At the LAK with a full core hole on r2SCAN geometries level, an O atom (neighbours Zn at 1.92 Å (which has 4 O), In at 2.04 Å (6 O), In at 2.06 Å (6 O)) in amorphous indium gallium zinc oxide with an atomic ratio of In:Ga:Zn = 5:1:3 (defect-free, quenched sample 4, 1 eV broadening, energy scale calibrated to ZnO's measured peak) (remark: not checked against measurements; a learned potential made the glass) shows a σ<sub>peak</sub> (O K-edge absorption, 1st of 4 peaks) of 0.84 Mb, an absolute height of the 2nd of 4 peaks in the oxygen K-edge absorption spectrum of 0.66 Mb, an O K-edge absorption cross section at the 3rd of 4 peaks of 0.73 Mb and an O K-edge absorption cross section at the 4th of 4 peaks of 0.37 Mb.
According to r2SCAN, interstitial nitrogen in InGaZnO<sub>4</sub> [P2/m, no. 10] (Ga and Zn ordered in rows, charge +3) (remark: such values missed their lab check) has an initial-state O 1s core-level binding-energy shift relative to the perfect crystal, averaged over 2 atoms 1.3 Å from the defect center of 4.72 eV, an initial-state O 1s core-level binding-energy shift relative to the perfect crystal, averaged over 2 atoms 2.6 Å from the defect center of 0.77 eV, an initial-state O 1s core-level binding-energy shift relative to the perfect crystal, averaged over 2 atoms 3.0 Å from the defect center of 0.94 eV, an initial-state O 1s core-level binding-energy shift relative to the perfect crystal, averaged over 2 atoms 3.2 Å from the defect center of 1.15 eV, an initial-state shift in O 1s core-electron binding energy (ΔCEBE) from its perfect-crystal value, for a single atom 3.4 Å from the defect center of 0.76 eV and an initial-state shift in O 1s core-electron binding energy (ΔCEBE) from its perfect-crystal value, for a single atom 4.0 Å from the defect center of 1.76 eV.
According to r2SCAN+rVV10 with HSE06 band edges, chromium on the cadmium site in wurtzite CdSe (remark: spin-orbit coupling matters here, and is left out; less sure for a partly filled d or f shell; this method missed its lab check) has an ε(0/+1) − E<sub>v</sub> of 0.75 eV and an E<sub>c</sub> − ε(0/+1) of 0.83 eV. Experimentally, CdSe (P63mc) has a defect level above the valence band of 0.64 eV (for Cr, single donor (0/+)) and a defect level above the valence band of 0.64 eV (for Cr, donor (0/+), substitutional on cation site).
According to PBEsol, Fe [Im-3m] (in shear on (001) along [100], other stresses relaxed) (remark: not checked against measurements; functionals differ widely for this metal) has a critical engineering shear strain at the stress peak of 18.4 %.
According to r2SCAN, interstitial F in amorphous In-Ga-Zn-O with an In:Ga:Zn atomic ratio of 1:3:6 (at a site where it rests at charge -1 as a fluoride ion, with F bonded to Zn at 2.00 Å, Zn at 2.19 Å, Zn at 2.26 Å, Fermi level at the conduction band minimum, against ½F2) (remark: a learned potential made the glass; not checked against measurements; one site in one model) has a formation energy in charge state -1 of -3.27 eV.
According to transition-state theory on r2SCAN+rVV10 (no better than guessing on published processes), the initial uptake of bis(ethylbenzene)molybdenum after the inhibitor butanal (100 Pa; a layer with a one-molecule gap in each cell wherever it stays) on clean TiN(100) vs. a-Al<sub>2</sub>O<sub>3</sub> with 7.2 OH/nm² (precursor at 10 Pa) (remark: this method missed its lab check on sticking probabilities; first steps on ideal surfaces, not a film's selectivity; one patch of a glass that a learned potential made; the limits are for a further step that takes 1 s or no time; the slab has a lower form; this approach missed its lab check on selectivity; uptake on Al2O3 is rough; uptake on TiN(100) is rough) has a lower-bound estimate of the decadic logarithm of the uptake-rate ratio of TiN(100) to Al<sub>2</sub>O<sub>3</sub> at 250 °C of -6.0, a lower-bound estimate of the decadic logarithm of the uptake-rate ratio of TiN(100) to Al<sub>2</sub>O<sub>3</sub> at 350 °C of -4.5, an upper bound on log10(r_TiN(100)/r_Al<sub>2</sub>O<sub>3</sub>) at 250 °C of -3.3 and an upper bound on log10(r_TiN(100)/r_Al<sub>2</sub>O<sub>3</sub>) at 350 °C of 0.1.
At the rev-vdW-DF2 on r2SCAN+rVV10 geometries level, one Li atom on free-standing monolayer 1H-MoS2 with two neighbouring S vacancies in the upper face (remark: not checked against measurements) shows a penetration barrier from above, relative to the landing site of 4.56 eV and an energy barrier for penetration through the sheet from below, measured from the landing site of 4.55 eV.
According to r2SCAN+rVV10, the etch step *Hf + *OH + HBr(g) → *Hf-Br + H2O(g) (HBr turning OH into H2O) on hydroxyl-terminated m-HfO<sub>2</sub>(-111) with 2.3 terminal and 2.3 bridging OH groups per nm² (1.31 nm² cell) has a bond distance of the new Hf–Br bond in the final state of 2.65 angstrom.
According to r2SCAN ΔSCF, a Ga atom (neighbours O at 1.82, 1.86 and 1.96 Å; H at 1.61 Å; nearest metal Ga at 2.86 Å; 1.61 Å from the defect) at interstitial H (charge -1; as H on metal; nearest metals Ga at 1.6 Å, Ga at 2.0 Å, Ga at 2.8 Å, In at 3.2 Å and In at 3.2 Å) in amorphous In-Ga oxide (In:Ga = 1:1) (remark: not checked against measurements; a learned potential made the glass; usually not the lowest form at this charge; without the cell's charged background, about 0.2 eV higher per unit of positive charge) has a Ga 2p chemical shift in binding energy, referenced to the average of all Ga sites in the defect-free film of -0.22 eV.
At the HSE06-D3(BJ)//r2SCAN+rVV10 level, the reaction H* + H* → H2(g) (recombinative desorption) at the two atoms of one dimer (Ge-H and Si-H) on otherwise uncovered germanium (001) surface with 2×1 periodicity (2.56 nm² cell) (remark: r2SCAN+rVV10 missed its lab check on barriers; a higher saddle may lie on the way; other bonds change too; the surface rearranged as it relaxed) shows a ΔE‡ of 2.00 eV and a reverse activation energy from the adsorbed products of 0.56 eV.
According to LAK on r2SCAN geometries, a Ga atom (bonded to 5 O at 1.86 to 1.99 Å) in amorphous In-Ga-O with In:Ga = 3:1 (defect-free, quenched sample 4) (remark: such values missed their lab check; a learned potential made the glass) has a ⁷¹Ga quadrupole coupling C_Q (eQV_zz/h) of 16.1 MHz.
At the PBEsol on r2SCAN geometries level, an extra Cu atom in hydrogenated amorphous silicon carbide (SiC:H) with 42% H (charge +1, mean over cells) (remark: not checked against measurements; the glass is a bond-switching model) shows an E<sub>m</sub> for migration 10 Å away from the lowest-energy site of 1.69 eV.